Calculated properties

Compound & Case & Functional & Remark & Result \\
\hline
O_i near the HfO$_2$/SiO$_2$/Si$_{0.75}$Ge$_{0.25}$(001) interface (Si$_{0.75}$Ge$_{0.25}$ strained to Si) & 0.0 Å into the Si0.75Ge0.25 from interface 1, the upper (001) face of Si0.75Ge0.25 against SiO2, bonded to 2 Si at charge 0, bonded to 2 Si at charge -2, Fermi level at the VBM of Si0.75Ge0.25, against O2 molecules & HSE06 & one site in one model; its rebonding leaves an atom further out short of a bond; not checked against measurements & formation energy (charge -2) 0.16 eV \\
interstitial oxygen near the interface between amorphous SiO$_2$ and amorphous InGaZnO$_4$ in model 2 & 0.4 Å into the amorphous SiO2 from interface 2, bonded to 2 O at charge +2, bonded to 1 Si + 2 Zn at charge -2, Fermi level at the VBM of amorphous InGaZnO4, against O2 molecules & HSE06 & one site in one model; not checked against measurements & formation energy (charge +2) -1.03 eV; formation energy (charge +1) 0.23 eV; formation energy (charge 0) 1.52 eV \\
interstitial Cl in amorphous InGaZnO4 of low density (4.75 g/cm³) & at a site where it rests at charge -1 as a chloride ion, with Cl bonded to In at 2.60 Å, Zn at 2.71 Å, Fermi level at the conduction band minimum, against ½Cl2 & r2SCAN & a learned potential made the glass; not checked against measurements; one site in one model & formation energy (charge -1) -1.58 eV \\
S at the O site near the interface of a-HfO$_2$ on ML MoS$_2$ & 1.4 Å into the amorphous HfO2 from interface 2, at a site bonded to 3 Hf, Fermi level at the VBM of monolayer MoS2, against orthorhombic S8 and O2 molecules & HSE06+D3(BJ) & one site in one model; includes a wider rearrangement of the stack; its depth differs with its charge; not checked against measurements & formation energy (charge +4) -2.89 eV \\
interstitial carbon near the interface between nitrided SiO$_2$ and 4H-SiC(11$\bar{2}$0) & 0.9 Å into the amorphous SiO2 from interface 2, bonded to 1 N at charge +2, bonded to 1 H + 1 O + 2 Si at charge -2, Fermi level at the VBM of 4H-SiC, against graphite & r2SCAN & one site in one model; not checked against measurements & formation energy (charge +2) 5.08 eV; formation energy (charge +1) 4.59 eV; formation energy (charge 0) 4.54 eV \\
Al(dmap) adsorbed on Al-terminated NiAl(100) & dmap: 1-dimethylamino-2-propoxide & rev-vdW-DF2 & this method missed its lab check & formation energy (against Al(s), CH4(g), H2O(g), NH3(g) and H2(g)) 1.63 eV \\
near-interface H_i at the GaN(0001)/Al$_2$SiO$_5$ interface & 3.3 Å into the amorphous Al2SiO5 from interface 2, the N face, (000-1), of GaN against Al2SiO5, bonded to 1 O at charge +1, bonded to 2 Al at charge -1, Fermi level at the VBM of GaN, against H2 molecules & HSE06 & one site in one model; not checked against measurements & formation energy (charge +1) -2.64 eV; formation energy (charge 0) 2.47 eV \\
Cu_i point defect near the interface of a-Al$_2$O$_3$ on a-InGaZn$_4$O$_7$ & 1.8 Å into the amorphous Al2O3 from interface 1, bonded to 4 O at charge +3, bonded to 4 O at charge +1, Fermi level at the VBM of amorphous InGaZn4O7, against fcc Cu & r2SCAN & one site in one model; not checked against measurements & formation energy (charge +1) -0.11 eV \\
CH2NH2 adsorbed on Al-terminated Ni2Al3(10-11) & - & RPBE//rev-vdW-DF2 & the same calculation in rev-vdW-DF2 missed its lab check & formation energy (against CH4(g), NH3(g) and H2(g)) 0.35 eV \\
adsorbed SiIN(CH$_3$)$_2$ on the Mo–Si-terminated t-MoSi$_2$(110) surface (t = tetragonal) & - & RPBE//rev-vdW-DF2 & the same calculation in rev-vdW-DF2 missed its lab check; an adsorbate has partly split; some starts fell apart, so it may be short-lived & formation energy (against CH4(g), NH3(g), SiH4(g), HI(g) and H2(g)) 0.86 eV \\
chemisorbed H atom on cyclopentadienyl-modified Rh(211) (1.7 ligands/nm²) & 1.78 nm² cell & RPBE//rev-vdW-DF2 & the same calculation in rev-vdW-DF2 missed its lab check on clean surfaces; the search may have missed a lower arrangement of the layer & formation energy (against H2(g)) -0.46 eV \\
OH on Ir(100) & - & r2SCAN+rVV10//rev-vdW-DF2 & the same calculation in rev-vdW-DF2 missed its lab check & formation energy (against H2O(g) and H2(g)) -0.50 eV \\
atomic Mo on Si-terminated Mo$_3$Si(110) with 5.9 Si per nm² preadsorbed & 1.35 nm² cell & r2SCAN+rVV10//rev-vdW-DF2 & the same calculation in rev-vdW-DF2 missed its lab check on clean surfaces; the surface itself rearranges & formation energy (against Mo(s)) 0.53 eV; change in adsorption energy from the clean surface (positive if weaker) -0.73 eV \\
P on In's site near the interface of pseudomorphic In0.5Ga0.5As on InP(001) & 6.8 Å into the InP from interface 1, at a site bonded to 4 P, Fermi level at the VBM of In0.5Ga0.5As, against black P and tetragonal In & HISS & one site in one model; a hybrid's energy for a metal is a doubtful reference; not checked against measurements & formation energy (charge +2) 1.86 eV; formation energy (charge +1) 2.46 eV; formation energy (charge 0) 3.21 eV; formation energy (charge -1) 4.67 eV \\
O interstitial in 5:1:3 (In:Ga:Zn) amorphous In-Ga-Zn oxide & at a site where it rests at charge 0 as a peroxide ion, with O bonded to Zn at 1.97 Å, In at 2.35 Å, and O bonded to In at 2.11 Å, In at 2.16 Å, Fermi level at the conduction band minimum, against ½O2 & HSE06 & a learned potential made the glass; not checked against measurements, and a related check on crystals missed; one site in one model & formation energy (charge -2) -0.19 eV \\
interstitial O near the interface of amorphous HfO2 on amorphous In3GaZn2O8 & 0.3 Å into the amorphous In3GaZn2O8 from interface 2, bonded to 1 Hf + 1 In + 1 O at charge 0, bonded to 2 Hf + 1 In at charge -2, Fermi level at the VBM of amorphous In3GaZn2O8, against O2 molecules & HISS & one site in one model; its depth differs with its charge; not checked against measurements & formation energy (charge -2) 6.15 eV \\
H_i near the a-SiO$_2$/1L-MoS$_2$ interface & 0.4 Å into the monolayer MoS2 from interface 1, bonded to 1 O at charge +1, bonded to 1 S at charge -1, Fermi level at the VBM of monolayer MoS2, against H2 molecules & HISS & one site in one model; includes a wider rearrangement of the stack; its depth differs with its charge; not checked against measurements & formation energy (charge +1) -0.26 eV \\
CH$_2$OH* on Ru(0001) at an acac precoverage of 2.5 nm⁻² & 1.59 nm² cell, acac: acetylacetonate & optB88-vdW//rev-vdW-DF2 & the same calculation in rev-vdW-DF2 missed its lab check on clean surfaces & formation energy (against CH4(g), H2O(g) and H2(g)) 0.84 eV \\
CH$_3$N(C)CH$_2$C(CH$_3$)O on Ni(111) & - & r2SCAN+rVV10//rev-vdW-DF2 & the same calculation in rev-vdW-DF2 missed its lab check & formation energy (against CH4(g), NH3(g), H2O(g) and H2(g)) 5.34 eV \\
interstitial O near the interface of HfO2/SiO2 on Si(110) & 7.1 Å into the Si from interface 1, the upper (110) face of Si against SiO2, bonded to 2 Si at charge 0, Fermi level at the VBM of Si, against O2 molecules & r2SCAN & one site in one model; not checked against measurements & formation energy (charge 0) -2.88 eV \\
Zn_Hf near the a-HfO$_2$/a-InGa$_3$Zn$_2$O$_8$ interface & 0.9 Å into the amorphous HfO2 from interface 2, at a site bonded to 6 O, Fermi level at the VBM of amorphous InGa3Zn2O8, against hcp Zn and hcp Hf & HSE06 & one site in one model; a hybrid's energy for a metal is a doubtful reference; not checked against measurements & formation energy (charge 0) 8.38 eV; formation energy (charge -1) 10.43 eV; formation energy (charge -2) 11.76 eV \\
AlH(CH3) adsorbed on Al-terminated γ-TiAl(110) precovered with 17.5 Al per nm² & 1.37 nm² cell & rev-vdW-DF2 & this method missed its lab check on clean surfaces & formation energy (against Al(s) and CH4(g)) 0.19 eV; change in adsorption energy from the clean surface (positive if weaker) 0.49 eV \\
Cl interstitial in 2:3:1 (In:Ga:Zn) amorphous In-Ga-Zn oxide & at a site where it rests at charge -1 as a chloride ion, with Cl bonded to Zn at 2.40 Å, In at 2.50 Å, Fermi level at the conduction band minimum, against ½Cl2 & HSE06 & a learned potential made the glass; not checked against measurements; one site in one model; includes a lasting rearrangement of the glass & formation energy (charge -1) -1.91 eV \\
CH$_2$OH on CO-precovered Mo(110) (7.1 CO/nm²) & 1.12 nm² cell & r2SCAN+rVV10//rev-vdW-DF2 & the same calculation in rev-vdW-DF2 missed its lab check on clean surfaces & formation energy (against CH4(g), H2O(g) and H2(g)) 0.51 eV; change in adsorption energy from the clean surface (positive if weaker) 0.04 eV \\
NH on θ-CuAl$_2$(101), Al/Cu termination & - & RPBE//rev-vdW-DF2 & the same calculation in rev-vdW-DF2 missed its lab check & formation energy (against NH3(g) and H2(g)) -0.29 eV \\
PFO adsorbed on Pt(111) & - & r2SCAN+rVV10//rev-vdW-DF2 & the same calculation in rev-vdW-DF2 missed its lab check & formation energy (against H2O(g), PH3(g), HF(g) and H2(g)) -2.80 eV \\
V_O near the amorphous-Al$_2$O$_3$/ZnO(11$\bar{2}$0) interface & 5.3 Å into the amorphous Al2O3 from interface 1, at a site bonded to 3 Al, Fermi level at the VBM of ZnO, against O2 molecules & HISS & one site in one model; not converged with the cell's size; not checked against measurements & formation energy (charge +1) 3.24 eV \\
interstitial F in amorphous In-Ga-Zn oxide (In:Ga:Zn = 3:1:1) & at a site where it rests at charge -1 as a fluoride ion, with F bonded to In at 2.24 Å, In at 2.35 Å, In at 2.47 Å, Fermi level at the conduction band minimum, against ½F2 & HSE06 & a learned potential made the glass; not checked against measurements; one site in one model & formation energy (charge -1) -3.02 eV \\
near-interface O_i at the GaN(0001)/Al$_2$O$_3$ interface & 3.8 Å into the amorphous Al2O3 from interface 1, the Ga face, (0001), of GaN against Al2O3, bonded to 2 Al + 1 O at charge 0, bonded to 3 Al at charge -2, Fermi level at the VBM of GaN, against O2 molecules & HSE06 & one site in one model; not checked against measurements & formation energy (charge 0) 0.64 eV; formation energy (charge -1) 1.99 eV; formation energy (charge -2) 2.88 eV \\
SiH$_2$I on Co/Si-terminated CoSi(100) with 1.3 iPr-amd nm⁻² preadsorbed & 1.56 nm² cell, iPr-amd: N,N'-diisopropylacetamidinate & rev-vdW-DF2 & this method missed its lab check on clean surfaces & formation energy (against SiH4(g), HI(g) and H2(g)) -2.84 eV \\
V_Al near the Al$_2$O$_3$/Al$_{0.25}$Ga$_{0.75}$N(0001) interface & 4.1 Å into the Al0.25Ga0.75N from interface 2, the N face, (000-1), of Al0.25Ga0.75N against Al2O3, at a site bonded to 4 N, Fermi level at the VBM of Al0.25Ga0.75N, against fcc Al & r2SCAN & one site in one model; a broken-symmetry spin state; not checked against measurements & formation energy (charge +1) 9.13 eV \\
In on Hf's site near the interface of amorphous HfO2 on amorphous InGaZn4O7 & 0.6 Å into the amorphous HfO2 from interface 2, at a site bonded to 7 O, Fermi level at the VBM of amorphous InGaZn4O7, against tetragonal In and hcp Hf & HSE06 & one site in one model; not converged with the cell's size; a hybrid's energy for a metal is a doubtful reference; not checked against measurements & formation energy (charge +1) 6.02 eV; formation energy (charge 0) 8.02 eV; formation energy (charge -1) 9.01 eV \\